DFT results

Formula & Symmetry & Case & Functional & Remark & Result \\
\hline
CaF2 & Fm-3m & at 2.5 GPa & PBEsol & - & conduction-band effective mass 0.55 mₑ \\
B2 RuAl & Pm-3m & -1.2% uniaxial strain along [001] & SevenNet-l3i5 (machine-learned potential) & - & lowest zone-center optical phonon frequency (negative if imaginary) 237.5 1/cm \\
AuBe5-type Ni$_{5}$Zr & - & - & PBEsol & - & average volume per atom 12 Å³ per atom \\
Nb$_{3}$TaAsP$_{3}$ & Cm & +1% biaxial strain in the (001) plane & CHGNet 0.3.0 (machine-learned potential) & - & ΔE vs. the undeformed cell 1.256 meV per atom; average in-plane stress (tensile positive) 1.175 GPa \\
GeHfO$_{4}$ & Cmmm & - & vdW-DF-cx & - & calculated direct gap E$_{g}$,dir 1.447 eV \\
Sn$_{4}$AuPdSb$_{4}$ & C222 & - & LAK & doubtful: it includes the strain energy of another functional's geometry & formation energy per atom 0.2 eV per atom \\
Fe2Co3Ga & P4/mmm & -3% biaxial strain in the (100) plane & PBEsol & - & unit-cell parameter c 8.126 angstrom; ρ 9.073 g/cm3; mean NN distance 2.413 angstrom; min. Ga–1NN distance 2.453 angstrom; distance from gallium to the furthest atom in its first coordination sphere 2.453 angstrom; lattice strain perpendicular to the (100) planes 4.175 % \\
AlB2 & P6/mmm & on the lattice of MgB2 & PBE & - & electronic density of states at the Fermi level N(E$_{F}$) 0.143 states/eV per atom \\